Crystal	Case	Functional	Remark	Result
reaction CHCHCHCH* + O* → CHCHCHC* + OH* on the Ru(0001) surface	-	r²SCAN+rVV10//rev-vdW-DF2	not checked against measurements	reaction energy for separately adsorbed reactants and products 0.40 eV
the reaction Si2H6* → SiH3SiH2* + H* on Mo(110) precovered with 8.9 Cl per nm²	1.12 nm² cell	RPBE//rev-vdW-DF2	not checked against measurements; an adsorbed state may be short-lived; the layer rearranges into a higher form than its reference, and a lower one may exist	reaction energy for separately adsorbed reactants and products 0.80 eV
OH-terminated amorphous SiO2 (4.1 OH/nm²)	reaction O-H* + O-AlMe2* → (O)2AlMe* + CH4 (later ligand exchange; following O-H* + AlMe3 → O-AlMe2* + CH4; the grafted Al is bonded to one O and one OH of the surface), A = 1.45 nm² per surface cell	HSE06-D3(BJ)//r²SCAN+rVV10	not checked against measurements; one patch of a glass that a learned potential made	ΔE_rxn (separated products) -0.60 eV; reaction energy ΔE before by-product desorption, products adsorbed -0.97 eV; energy needed to release the adsorbed product into the gas phase 0.37 eV
reaction H2O* + F* → HF* + OH* on the Rh(111) surface	-	optB88-vdW//rev-vdW-DF2	not checked against measurements	reaction energy for separately adsorbed reactants and products 0.21 eV
bare Cu(111)	reaction [C6H6N]* + HfCpCl3 → Cl* + [C6H6N]Hf(C5H5)Cl2 (HfCpCl3 = trichloro(cyclopentadienyl)hafnium) at a full inhibitor layer of aniline (bound by aniline → C6H6N* + ½ H2; 5.4 per nm²), 1.48 nm² cell	rev-vdW-DF2//r²SCAN+rVV10	not checked against measurements; a surface atom is drawn up, over an unknown barrier; the separated products may be too high	overall reaction energy, separated reactants to separated products 1.47 eV